formula & space group & system & expt. & theory & remark & result \\
\hline
CdHgSSe & Pmn21, no. 31 & - & - & PET-OMAD-S (machine-learned potential) & - & lowest Γ-point phonon frequency excluding acoustic modes (imaginary reported as negative) 20.41 cm⁻¹ \\
PtGaGe & F-43m & - & - & HSE12s+SOC & - & N(E) within ~0.2 eV of EF 0.270 states/eV per atom; average vF 10.57 10⁵ m/s \\
Al2BAs3 & I-4m2, no. 119 & neutral vacant Al site, calculated in a cell of 30 atoms & - & PBE0 & doubtful: a hybrid seldom loses a moment, so this one has probably kept a false state from its start & theoretical largest gap near EF 0.778 eV; theoretical ε(lowest unoccupied) − ε(highest occupied) 0.000 eV; net μ_spin per cell 0.000 μB; maximum local spin moment 0.000 μB \\
Ir2NiGe4 & - & (001)-oriented film, about 11 Å thick, orientation given in the ordered crystal's axes, with cobalt in place of the outermost iridium & - & HSE06 & - & N(E) within ~0.2 eV of EF 0.361 states/eV per atom \\
V2AlN & P63/mmc & (11-20) surface, 4.3 Å film & - & PBEsol+DMFT & - & maximum dynamically screened moment of a d shell in the paramagnetic state 0.268 μB; largest equal-time local magnetic moment of any d shell 1.832 μB; quasi-particle mass in units of the bare band mass 1.333 \\
BaV2F12 & P1, no. 1 & isolated sheet, 1-layer slab & - & rVV10 & - & EA 7.07 eV \\
CuHgSI (010) surface & Pna21, no. 33 & 8.3 Å thick film & - & r2SCAN+SOC & - & theoretical band-gap energy 1.26 eV \\
ErTiGe (001) surface & P4/nmm, no. 129 & 7.6 Å thick film & - & PBEsol & - & mean distance to the closest neighbouring atom 2.784 angstrom; z_max − z_min of the slab's atomic positions 5.154 angstrom; minimum atomic pair distance r_min 2.712 angstrom \\
Zn2SiO4-V & Imma & - & Zn2SiO4 (willemite, R-3): band gap = 5.4 eV & HSE06 & - & theoretical largest gap near EF 4.222 eV; theoretical ε(lowest unoccupied) − ε(highest occupied) 4.222 eV \\
TaW2B4 & Immm & (010) surface, 8.0 Å film & - & HSE06 & doubtful: it includes the strain energy of another functional's geometry & E_surf 3.63 J m⁻² \\
SrRuCoO6 & P312, no. 149 & - & - & TASK & doubtful & theoretical ε(lowest unoccupied) − ε(highest occupied) 0.000 eV \\
Y2ScN3 & P-3m1, no. 164 & - & - & SOGGA & doubtful: it includes the strain energy of another functional's geometry & heat of formation -1.88 eV per atom \\
FeCo8 & I4/mmm, no. 139 & - & - & vdW-DF-cx+SOC & - & magnetic moment 1.70 Bohr magnetons per atom \\
CaSn2Te3 & Immm & (100) surface, 11.2 Å film & - & LDA & doubtful: it includes the strain energy of another functional's geometry & E_surf 0.53 J m⁻² \\
Zr2Ti2NbN5 & R-3m, no. 166 & Sn replacing Nb, 1 in every 4 substituted & - & r2SCAN & - & lattice constant a 3.150 angstrom; length of lattice vector c 38.11 angstrom; average distance from the dopant site to its 6 nearest neighbors 2.177 angstrom; change in cell volume per atom 1.207 % \\
ζ-Ti4N3 (11-20) surface & - & 7.4 Å thick film & - & r2SCAN & - & N(E) within ~0.2 eV of EF 0.498 states/eV per atom \\
Ca4Ag2BiSbS8 & C2/m, no. 12 & - & - & TM & doubtful: it includes the strain energy of another functional's geometry & ΔH_mix relative to Ca2AgBiS4 (P2/m) and Ca2AgSbS4 (P2/m) 0.714 meV per atom \\
tetragonal double perovskite Sr2ZnWO6 (100) surface & - & 11.1 Å thick film & - & HSE06 & - & ionization potential (IP) 6.57 eV \\
kesterite Cu2ZnGeS4 & I-4 & Na substituting for Cu (site 1 of 2), 1 in 10 & - & MACE-MPA-0 (machine-learned potential) & - & substitutional energy -0.90 eV \\
TaZn3 (0001) surface & P63/mmc, no. 194 & 15.5 Å thick film & - & vdW-DF3-opt1 & - & N(E) within ~0.2 eV of EF 0.583 states/eV per atom \\
TaRh2Al & P4/mmm & (110) surface, 4.1 Å film & - & HSE03 & doubtful: it includes the strain energy of another functional's geometry & E_surf 2.49 J m⁻² \\
YbPd2Si2 & I4/mmm, no. 139 & neutral vacant Yb site, calculated in a cell of 25 atoms & - & revTPSS & - & N(E) within ~0.4 eV of EF 0.520 states/eV per atom \\
Sc3Zn4Al2 (001) surface & C2/m, no. 12 & 7.3 Å thick film & - & PBEsol & - & theoretical band-gap energy 0.00 eV \\
HfZrSSe3 & P3m1, no. 156 & I replacing S (next to 3 Zr), 1 in every 6 substituted & - & DD-RSH-CAM & - & theoretical ε(lowest unoccupied) − ε(highest occupied) 0.000 eV \\
BaTiO3 & C2221, no. 20 & Ca replacing Ba (site 1 of 2), 1 in every 6 substituted & - & r2SCAN & - & lattice constant a 5.752 angstrom; lattice parameter b 9.859 angstrom; length of lattice vector c 13.97 angstrom; change in cell volume per atom -0.869 % \\
MoWPt4Ni3 & Cm, no. 8 & - & - & r2SCAN & - & density 16.68 g/cm3; mean distance to the closest neighbouring atom 2.597 angstrom; lattice constant a 8.611 angstrom; lattice parameter b 3.786 angstrom; length of lattice vector c 7.990 angstrom; conventional unit-cell parameter β 109.1 degrees \\
Pt4Cu3Sn & I4/mmm, no. 139 & neutral vacant Cu site (next to 4 Cu and 8 Pt), calculated in a cell of 32 atoms & - & r2SCAN & - & average outward displacement of the defect's nearest neighbors -0.027 angstrom; greatest distance moved by any host atom 0.050 angstrom \\
BaRh2Ga5 & C2/m, no. 12 & - & - & PBEsol & - & average volume per atom 19.0 A^3/atom \\
EuAuAs & P63/mmc, no. 194 & Si replacing As, 1 in every 8 substituted & - & PBEsol & - & lattice constant a 4.407 angstrom; length of lattice vector c 8.004 angstrom; average distance from the dopant site to its 3 nearest neighbors 2.420 angstrom; change in cell volume per atom -0.375 % \\
SrCaGe4O10 & P1, no. 1 & - & - & HSE06 & doubtful: it includes the strain energy of another functional's geometry & ΔH_mix relative to CaGe2O5 (P-1) and SrGe2O5 (P-1) 0.560 meV per atom \\
Fe2Pd5Au & Pbam, no. 55 & neutral Pd-on-Fe antisite defect, calculated in a cell of 32 atoms & - & r2SCAN & - & N(E) within ~0.4 eV of EF 0.704 states/eV per atom; spin polarization P close to the Fermi level -47.08 %; net μ_spin per cell 30.25 μB; maximum local spin moment 3.507 μB \\
IrPdZnSn & I-4m2 & - & - & HSE06 & - & theoretical band-gap energy 0.00 eV \\